DFT results

Q: What does r2SCAN give for a neutral Sn vacancy (next to 3 Si and 1 Sn) in SiSn (P2/m) (24-atom cell)?
A: The density of states within about 0.4 eV of the Fermi level is 0.232 states/eV per atom.

Q: What does r2SCAN give for Al substituting for O (site 3 of 9) in Ba2Ru7O18 (P-1) (1 in 18)?
A: The density of states within about 0.4 eV of the Fermi level is 0.519 states/eV per atom.

Q: What does PBEsol give for a Cu dopant on a Rh site (site 2 of 3) in Ru<sub>11</sub>Rh<sub>3</sub> (P3m1) (doped with 16.7% copper) (remark: doubtful: the differences between the cells may be largely numerical noise or rounding)?
A: The density of states within about 0.4 eV of the Fermi level is 0.916 states/eV per atom.

Q: What does LDA give for ordered Mo<sub>0.5</sub>W<sub>0.5</sub>B<sub>2</sub> (Cm)?
A: The density of states within about 0.4 eV of the Fermi level is 0.290 states/eV per atom.

Task: estimate the HSE06 result for Ta<sub>8</sub>V (I4/mmm).
Answer: density of states within about 0.4 eV of the Fermi level 1.199 states/eV per atom

Q: What does HSE06 give for a neutral Ga-on-Fe antisite defect in Mg<sub>2</sub>FeGa<sub>3</sub> (P6<sub>3</sub>/mmc) (calculated in a cell of 36 atoms)?
A: The density of states within about 0.4 eV of the Fermi level is 0.240 states/eV per atom, the spin polarisation near the Fermi level is -3.66 %, the net spin moment of the cell is 11.04 μB and the largest spin moment on one atom is 2.781 μB.

Q: What does AM05 give for CaCo2BP (I4mm)?
A: The density of states within about 0.4 eV of the Fermi level is 0.451 states/eV per atom.

Task: estimate the rev-vdW-DF2 result for MnFeSi4 (P4/mmm).
Answer: density of states within about 0.4 eV of the Fermi level 0.543 states/eV per atom, spin polarisation near the Fermi level -5.70 % and largest spin moment on one atom 0.291 μB

Q: What does HSE06 give for a neutral Pt monovacancy (site 2 of 4) in Ta<sub>2</sub>Pt<sub>9</sub>Ag (P4/mmm) (calculated in a cell of 24 atoms)?
A: The density of states within about 0.4 eV of the Fermi level is 0.289 states/eV per atom.

Task: estimate the r2SCAN result for a Si dopant on a Pd site in B2 PdAl (Pm-3m) (substitution level 1/16).
Answer: density of states within about 0.4 eV of the Fermi level 0.278 states/eV per atom

Q: What does r2SCAN give for a neutral Te vacancy (site 2 of 4) in TiMo3Te8 (Pmm2) (24-atom cell)?
A: The density of states within about 0.4 eV of the Fermi level is 0.512 states/eV per atom.

Q: What does HSEsol give for a neutral Ag vacancy in SrPd4Ag (F-43m) (24-atom cell)?
A: The density of states within about 0.4 eV of the Fermi level is 0.488 states/eV per atom.

Task: estimate the BEEF-vdW result for La2Pd3CuAl4 (P-4m2).
Answer: density of states within about 0.4 eV of the Fermi level 0.731 states/eV per atom

Q: What does r2SCAN give for a neutral Nb-on-Fe antisite defect in Nb<sub>4</sub>FeP (P4/mcc) (calculated in a cell of 24 atoms)?
A: The density of states within about 0.4 eV of the Fermi level is 0.935 states/eV per atom.

Q: What does PBEsol give for Sr<sub>4</sub>Pd<sub>4</sub>Au<sub>4</sub>As<sub>4</sub>BiSb<sub>3</sub> (I4mm)?
A: The density of states within about 0.4 eV of the Fermi level is 0.402 states/eV per atom and the energy of mixing from SrPdAuAsSb and SrPdAuAsBi in the P4/nmm structure is -2.327 meV/atom.

Q: What does r2SCAN give for Ag<sub>3</sub>GeS<sub>4</sub> (Pmn2<sub>1</sub>)?
A: The density of states within about 0.4 eV of the Fermi level is 0.595 states/eV per atom.

Task: estimate the SCAN+rVV10 result for a Bi dopant on a Si site in Mg<sub>2</sub>Pd<sub>3</sub>Si (R-3m) (substitution level 1/4).
Answer: density of states within about 0.4 eV of the Fermi level 0.276 states/eV per atom

Task: estimate the optB88-vdW result for Ag substituting for Rh in La2Rh3Ni (R-3m) (1 in 12).
Answer: density of states within about 0.4 eV of the Fermi level 0.659 states/eV per atom

Task: estimate the r2SCAN result for Sc substituting for Zr in ZrTa3C4 (Pmmm) (1 in 4).
Answer: density of states within about 0.4 eV of the Fermi level 0.300 states/eV per atom

Task: estimate the r2SCAN+D4 result for SrMg<sub>6</sub>Ga<sub>2</sub> (P4/mmm).
Answer: density of states within about 0.4 eV of the Fermi level 0.362 states/eV per atom

Task: estimate the r2SCAN result for Fe<sub>5</sub>Co (P-3m1).
Answer: density of states within about 0.4 eV of the Fermi level 1.366 states/eV per atom

Task: estimate the rev-vdW-DF2 result for PtPd (P-6m2).
Answer: density of states within about 0.4 eV of the Fermi level 1.746 states/eV per atom

Q: What does BEEF-vdW give for a P dopant on a N site (site 2 of 3) in Ti<sub>6</sub>V<sub>2</sub>CN<sub>3</sub> (Cm) (doped with 11.1% phosphorus)?
A: The density of states within about 0.4 eV of the Fermi level is 0.690 states/eV per atom.

Q: What does AM05 give for a Li dopant on a Mg site (next to 1 Bi, 1 In and 10 Mg) in Mg<sub>14</sub>InBi (P-6m2) (substitution level 1/42) (remark: doubtful)?
A: The density of states within about 0.4 eV of the Fermi level is 0.419 states/eV per atom.